First-principles data

formula  space group  method  remark  E_form [eV per atom]
Cu3Mn2SbO6  C2/m  PBE+U  -  -1.52
HfTaC2  R-3m  SevenNet-l3i5 (machine-learned potential)  -  -0.87
AgCu2Co2  R3m  vdW-DF-cx  doubtful: it includes the strain energy of another functional's geometry  0.29
HCoSe2  Cmcm  DFT-PBEsol  -  -0.16
Cu2PF  P-4m2  revPBE  -  -0.41
PbHgSeTe  P3m1  PET-OMat-S (machine-learned potential)  -  -0.26
CdHgI4  P-4m2  DFT (LDA)  -  -0.77
SrPbBr4  P4/nmm  r2SCAN+rVV10  doubtful: it includes the strain energy of another functional's geometry  -1.77